Computed values

Crystal & Symmetry & Functional & Remark & top zone-centre optical mode [cm-1] \\
\hline
WCrSi4C6 & P3m1 & SevenNet-0 (machine-learned potential) & without LO-TO splitting & 824 \\
Al1 Ga1 N1 Sb1 & Pmc21 & PET-OMat-S (machine-learned potential) & without LO-TO splitting & 695 \\